Simulation summary

ωB97M-V without VV10//ωB97X-D3(BJ) run on gaseous Rh(C5Me5)(C2H4), name: (ethylene)(pentamethylcyclopentadienyl)rhodium finished: net dipole moment = 2.04 D
PBE0-D3(BJ) run on gaseous PF3 finished: magnitude of the dipole moment = 0.98 D, HOMO eigenvalue = -9.26 eV, calculated ΔE_HOMO-LUMO = 8.78 eV, ZPE = 22.5 kJ mol⁻¹, S⦵(298 K) = 273 J/(mol K), strongest IR band position (harmonic) = 857 cm-1
PBE0-D3(BJ) run on gaseous Sc(nPr)3 finished: magnitude of the dipole moment = 0.59 D, HOMO eigenvalue = -5.83 eV, calculated ΔE_HOMO-LUMO = 5.34 eV, ZPE = 721.2 kJ mol⁻¹, S⦵(298 K) = 518 J/(mol K), strongest IR band position (harmonic) = 2630 cm-1
ωB97M-V without VV10//ωB97X-D3(BJ) run on gaseous AlMe2(NiPr2), name: (diisopropylamido)dimethylaluminium finished: net dipole moment = 0.58 D
scalar-relativistic r2SCAN run on two-atom system of uncharged H and Ne in free space, lowest electronic state found, positive when Ne carries the partial positive charge finished: dipole moment at R = 1.2 Å = 1.47 D, dipole moment at R = 1.3 Å = 1.19 D, dipole moment at R = 1.4 Å = 0.95 D, dipole moment at R = 1.5 Å = 0.76 D, dipole moment at R = 1.6 Å = 0.60 D, dipole moment at R = 1.8 Å = 0.37 D
scalar-relativistic r2SCAN run on two-atom system of uncharged Ge and Sr in free space, lowest electronic state found, positive when Sr carries the partial positive charge finished: dipole moment at R = 0.7 Å = 3.02 D, dipole moment at R = 0.8 Å = 4.87 D, dipole moment at R = 0.9 Å = 5.28 D, dipole moment at R = 1 Å = 5.58 D, dipole moment at R = 1.1 Å = 5.83 D, dipole moment at R = 1.2 Å = 6.07 D
scalar-relativistic r2SCAN run on two-atom system of uncharged He and Zn in free space, lowest electronic state found, positive when Zn carries the partial positive charge finished: dipole moment at R = 0.05 Å = -0.17 D, dipole moment at R = 0.07 Å = -0.22 D, dipole moment at R = 0.1 Å = -0.21 D, dipole moment at R = 0.125 Å = -0.17 D, dipole moment at R = 0.15 Å = -0.14 D, dipole moment at R = 0.2 Å = -0.13 D
rev-vdW-DF2 run on gaseous W(C6H5O)6 (C6H5O has SMILES [O-]c1ccccc1), from the crystal with space group P21/c, 4 formula units per primitive cell finished: permanent electric dipole moment (μ) = 0.90 D, mean W–O bond distance = 1.926 angstrom
PBE0-D3(BJ) run on gaseous Y(NCO)3 finished: magnitude of the dipole moment = 0.01 D, HOMO eigenvalue = -8.52 eV, calculated ΔE_HOMO-LUMO = 5.80 eV, ZPE = 102.2 kJ mol⁻¹, S⦵(298 K) = 450 J/(mol K), strongest IR band position (harmonic) = 2312 cm-1
PBE0-D3(BJ) run on gaseous ReF (remark: a ground state's spin is unsure) finished: magnitude of the dipole moment = 2.28 D, HOMO eigenvalue = -5.65 eV, calculated ΔE_HOMO-LUMO = 2.54 eV, ZPE = 4.3 kJ mol⁻¹, S⦵(298 K) = 253 J/(mol K), strongest IR band position (harmonic) = 714 cm-1
scalar-relativistic r2SCAN run on two-atom system of uncharged Rb and Tc in free space, lowest electronic state found, positive when Tc carries the partial positive charge finished: dipole moment at R = 1.4 Å = 0.21 D, dipole moment at R = 1.5 Å = -0.21 D, dipole moment at R = 1.6 Å = -0.56 D, dipole moment at R = 1.8 Å = -1.85 D, dipole moment at R = 2 Å = -3.60 D, dipole moment at R = 2.2 Å = -6.00 D
PBE0-D3(BJ) run on gaseous Sn(CH2tBu)Cl3 finished: magnitude of the dipole moment = 4.38 D, HOMO eigenvalue = -8.56 eV, calculated ΔE_HOMO-LUMO = 6.65 eV, ZPE = 402.3 kJ mol⁻¹, S⦵(298 K) = 492 J/(mol K), strongest IR band position (harmonic) = 377 cm-1
scalar-relativistic r2SCAN run on two-atom system of uncharged Ga and Lu in free space, lowest electronic state found, positive when Lu carries the partial positive charge finished: dipole moment at R = 0.35 Å = -0.24 D, dipole moment at R = 0.4 Å = 2.88 D, dipole moment at R = 0.45 Å = 2.25 D, dipole moment at R = 0.5 Å = 1.59 D, dipole moment at R = 0.6 Å = 2.85 D, dipole moment at R = 0.7 Å = 4.47 D
ωB97M-V without VV10//ωB97X-D3(BJ) run on gaseous FeCp(SiH3)(CO)2, name: dicarbonyl(cyclopentadienyl)(silyl)iron finished: net dipole moment = 3.65 D
ωB97X-D3(BJ) run on gaseous Ga(SiHCl2)(CH3)2 finished: net dipole moment = 2.85 D
ωB97M-V without VV10//ωB97X-D3(BJ) run on gaseous ZnCl(NMe2), name: chloro(dimethylamido)zinc finished: net dipole moment = 2.14 D